Crystal & Space group & System & Theory & Remark & Result \\
\hline
spinel Y2CdSe4(311) slab & - & - & r²SCAN+rVV10 & - & surface energy per unit area 0.8 J m⁻² \\
monoclinic Hf5NbC5 & C2/m & - & DFT-r2SCAN & - & E_surf for the lowest-energy termination of the most easily formed face 1.73 J m⁻²; work function ϕ of the energetically favoured termination of the easiest-to-form crystal face 3.38 eV \\
orthorhombic Ti17O32 & Imm2 & - & DFT-r2SCAN & the magnetic order is undecided & maximum atomic magnetic moment μ_max 0.20 μB; magnetisation μ0M 0.01 T; absolute value of the spin polarization at EF 0.00 % \\
rhombohedral Zr4CuAl7(11-26) slab & R-3m & - & DFT-r2SCAN & - & surface energy per unit area 1.9 J m⁻² \\
orthorhombic Pb3ZrTi2O9 & Pmm2 & - & DFT-HSE06 & - & calculated VBM–CBM gap 3.4 eV \\
Ca2Pd6Si & R-3m & (10-11) surface & DFT-r2SCAN & - & WF 4.1 eV \\
hexagonal LaHfN2 & P63/mmc & - & DFT-r2SCAN & - & volume per atom 15 Å^3/atom \\
TiNbO3 & R-3 & (11-20) surface & DFT-r2SCAN & - & surface energy per unit area 1.4 J m⁻² \\
NaTi6O12 & C2/m & no spin & DFT-r2SCAN & - & formation energy from the elements -3.2 eV per atom \\
tetragonal WIr(201) slab & P4/mmm & - & DFT-r2SCAN & - & surface energy per unit area 3.3 J m⁻² \\
LiNd5S8 & I-4 & interstitial H & the study of a defect in HSE06 (with r²SCAN's lattice and size correction) & 4f levels left out & EA − E_VBM of the defect (HSE06) 2.13 eV; HSE06 energy separation between the deepest defect level and the nearest band edge 0.59 eV; HSE06 donor ionisation energy of interstitial hydrogen (level below EC) 0.59 eV; H⁺ interstitial formation energy at the valence band edge with respect to gas-phase H2 (HSE06 hybrid functional) -0.40 eV \\
orthorhombic KBa3Hf2NbO10 & Amm2 & - & DFT-r2SCAN & - & volume per atom 15 Å^3/atom \\
RbBS2 & R-3c & - & DFT-HSE06 & - & calculated VBM–CBM gap 3.9 eV \\
rhombohedral LiHf8Ti16C16S12 & R3m & - & DFT-r2SCAN & - & volume per atom 14 Å^3/atom \\
MgCd2P2 & P-3m1 & - & r²SCAN+rVV10 & - & formation energy from the elements -0.3 eV per atom \\
orthorhombic BaCdSiTe4 & I222 & - & r²SCAN+rVV10 & - & volume per atom 36 Å^3/atom \\